DFT results

Compound & System & Theory & Remark & Result \\
\hline
clean Si(001)-(2×1) surface & band of the scissor of SiH2 bonded to C and Si (one mode per cell) at the reacting site after the step SiH3CH3(g) → SiH2CH3* + H* (at the two atoms of one dimer (bare Si and bare Si)), 2.4 nm² surface cell & PBEsol & the product may have lower forms & harmonic vibrational frequency 885 cm⁻¹ \\
polar Pca2₁ ZrO$_2$ with cation-site fractions of 3.12% Y and 3.12% V & σ = 0, single SQS configuration, Zr$_{30}$YVO$_{64}$ & HSE06 & not checked against measurements & unit-cell edge length a 5.298 angstrom; lattice constant b 5.059 angstrom; c-axis lattice constant 5.089 angstrom \\